{"compound": "Ag₃CrS₄", "space_group": "#31", "method": "r²SCAN", "mean Bader charge (Ag) [e]": 0.50, "mean Bader charge (Cr) [e]": 1.37, "mean Bader charge (S) [e]": -0.71}
{"compound": "AlPS₄", "space_group": "#16", "method": "r²SCAN+rVV10", "mean Bader charge (Al) [e]": 2.36, "mean Bader charge (P) [e]": 1.48, "mean Bader charge (S) [e]": -0.96}
{"compound": "La₆Al₂Ge", "space_group": "#189", "method": "r²SCAN", "mean Bader charge (La) [e]": 0.88, "mean Bader charge (Al) [e]": -1.65, "mean Bader charge (Ge) [e]": -1.98}
{"compound": "La₂Co₂In", "space_group": "#55", "method": "r²SCAN", "mean Bader charge (La) [e]": 1.26, "mean Bader charge (Co) [e]": -0.82, "mean Bader charge (In) [e]": -0.88}
{"compound": "Y7Rh2Pd2", "space_group": "Imm2", "method": "r²SCAN", "mean Bader charge (Y) [e]": 1.39, "mean Bader charge (Rh) [e]": -2.72, "mean Bader charge (Pd) [e]": -2.16}
{"compound": "K₂SnF₈", "space_group": "#12", "method": "r²SCAN", "mean Bader charge (K) [e]": 0.92, "mean Bader charge (Sn) [e]": 2.82, "mean Bader charge (F) [e]": -0.58}
{"compound": "Hf₃Pt₁₂Sn", "space_group": "#123", "method": "r²SCAN", "mean Bader charge (Hf) [e]": 2.01, "mean Bader charge (Pt) [e]": -0.60, "mean Bader charge (Sn) [e]": 1.18}
{"compound": "Rb3As2", "space_group": "C2/c", "method": "r²SCAN+rVV10", "mean Bader charge (Rb) [e]": 0.72, "mean Bader charge (As) [e]": -1.08}
{"compound": "Ac3Ni2MnO9", "space_group": "P-3m1", "method": "r²SCAN+U", "mean Bader charge (Ni) [e]": 1.40, "mean Bader charge (Mn) [e]": 1.95, "mean Bader charge (Ac) [e]": 2.29, "mean Bader charge (O) [e]": -1.29}
{"compound": "In₅Sn", "space_group": "#12", "method": "r²SCAN", "mean Bader charge (In) [e]": 0.03, "mean Bader charge (Sn) [e]": -0.15}
{"compound": "Ti₂Pd₈Zn", "space_group": "#12", "method": "r²SCAN", "mean Bader charge (Ti) [e]": 1.56, "mean Bader charge (Pd) [e]": -0.45, "mean Bader charge (Zn) [e]": 0.50}
{"compound": "Pd₈SnTe₂", "space_group": "#8", "method": "r²SCAN", "mean Bader charge (Pd) [e]": -0.18, "mean Bader charge (Sn) [e]": 0.80, "mean Bader charge (Te) [e]": 0.33}
{"compound": "Na₃Y₂MoO₆", "space_group": "#12", "method": "r²SCAN+U", "mean Bader charge (Na) [e]": 0.87, "mean Bader charge (Y) [e]": 2.15, "mean Bader charge (Mo) [e]": 1.84, "mean Bader charge (O) [e]": -1.46}
{"compound": "C₇H₅Cl₆OSb", "space_group": "#11", "method": "r²SCAN+rVV10", "mean Bader charge (Sb) [e]": 2.45, "mean Bader charge (H) [e]": 0.10, "mean Bader charge (C) [e]": 0.13, "mean Bader charge (O) [e]": -1.22, "mean Bader charge (Cl) [e]": -0.44}
{"compound": "Cs₂K₂CdSb₂", "space_group": "#166", "method": "r²SCAN+rVV10", "mean Bader charge (Cs) [e]": 0.69, "mean Bader charge (K) [e]": 0.77, "mean Bader charge (Cd) [e]": -0.19, "mean Bader charge (Sb) [e]": -1.36}
{"compound": "TiMo", "space_group": "#65", "method": "r²SCAN", "mean Bader charge (Ti) [e]": 0.95, "mean Bader charge (Mo) [e]": -0.95}